Computed values

Formula & Symmetry & Case & Theory & Remark & Result \\
\hline
NiAuAg$_2$ & R3m, #160 & - & EAM (force field) & - & volume 15.8 Å³/atom \\
Cd3MgSTe3 & P3m1 & - & PET-MAD-S 1.6+D3(BJ) (machine-learned potential) & - & bulk modulus 43 GPa \\
Al4P3As & I-42m & -1.2% uniaxial strain along [001] & DFT-PBEsol & - & lowest optical phonon at the zone centre (negative if imaginary) 118.8 cm⁻¹; mean lattice thermal conductivity at 300 K 39.44 W/(m K); lattice thermal conductivity across the c axis at 300 K 40.63 W/(m K); lattice thermal conductivity along the c axis at 300 K 37.05 W/(m K); mean lattice thermal conductivity at 300 K with a single isotope of each element 39.44 W/(m K) \\
CuRh$_3$ & P4/mmm, #123 & using the IrRh$_3$ cell parameters & DFT-PBEsol & - & resistivity at 300 K 6.9 μΩ cm \\
LuAuO$_2$ & P6$_3$/mmc, #194 & - & PBEsol+U+D3 & - & hole mass (harmonic mean over directions) 0.663 m_e \\
cobalt monoboride & P$\bar{6}$m2, #187 & using the RuB cell parameters & DFT (r2SCAN) & - & lowest optical phonon at the zone centre (negative if imaginary) 330.5 cm⁻¹ \\
W$_5$Mo$_3$ & P$\bar{4}$m2, #115 & - & mBEEF & doubtful & density of states within about 0.2 eV of the Fermi level 0.414 states/eV per atom \\
Pb$_4$Se$_2$STe & Cm, #8 & - & DFT (r2SCAN) & - & highest zone-centre vibration of the computed cell 169.9 cm⁻¹; energy of mixing from Pb4S3Te and Pb4Se3Te in the C2/m structure 0.625 meV/atom \\
MgZnGe$_2$As$_4$ & I$\bar{4}$, #82 & - & DFT-PBEsol & - & formation energy -0.17 eV/atom \\
GaSeCl & P21/m & - & DD-RSH-CAM & - & calculated smallest direct gap 4.520 eV \\
Ag2CdSnSe4 & I-42m & - & optB88-vdW & - & lowest optical phonon at the zone centre (negative if imaginary) 23.24 cm⁻¹ \\
Sc$_3$InYN$_5$ & R3m, #160 & - & DFT-PBEsol & - & volume 12.0 Å³/atom \\
Ba$_2$TiPtO$_6$ & Fm$\bar{3}$m, #225 & using the Ba$_2$ZrPtO$_6$ cell parameters & M05 & - & calculated band gap 3.42 eV \\
WPdPt & Cmcm & - & hybrid DFT (HSE06) & - & lowest optical phonon at the zone centre (negative if imaginary) 83.96 cm⁻¹ \\
LaCuAl$_6$ & P4/mmm, #123 & - & PET-MAD-S 1.6 (machine-learned potential) & - & formation energy -0.32 eV/atom \\
YTiAl & P4/nmm, #129 & - & HSE12s+SOC & - & volume 22.7 Å³/atom \\
V$_3$ZrS$_5$Te$_3$ & P3m1, #156 & - & DFT (LDA) & doubtful: it includes the strain energy of another functional's geometry & formation energy -0.84 eV/atom \\
PdCu6Ge & P-6m2 & - & DFT-PBEsol & - & lowest optical phonon at the zone centre (negative if imaginary) 96.39 cm⁻¹; resistivity from phonons at 300 K (in the basal plane) 9.149 μΩ cm; resistivity from phonons at 300 K (along c) 6.536 μΩ cm; electron-phonon coupling constant λ 0.209; electrons' mean free path at 300 K 15.76 nm \\
Pb$_2$Sn$_2$S$_3$Se & R3m, #160 & - & optB88-vdW & - & volume 28.0 Å³/atom \\
Mg4YSc3Ir2 & Amm2 & -1.5% biaxial strain in the (010) plane & MS-B86bl & - & density of states within about 0.2 eV of the Fermi level 0.570 states/eV per atom; energy relative to the unstrained cell 2.491 meV/atom; mean in-plane stress, positive in tension -1.188 GPa \\
RbAgSc$_2$S$_4$ & P$\bar{6}$m2, #187 & - & HSE06+BSE & - & binding energy of the lowest direct exciton 0.379 eV; refractive index at 589 nm with excitons 2.828 \\
VWAl & I4mm, #107 & - & DFT (r2SCAN) & - & resistivity times mean free path, ρλ (in the basal plane) 18.82 10⁻¹⁶ Ω m²; resistivity times mean free path, ρλ (along c) 13.87 10⁻¹⁶ Ω m² \\
TaNbCN & Pmm2 & - & PET-OMat-S (machine-learned potential) & - & bulk modulus 300 GPa \\
KGe$_2$H$_3$O$_5$ & P1, #1 & - & DFT-PBEsol & - & calculated smallest direct gap 1.611 eV \\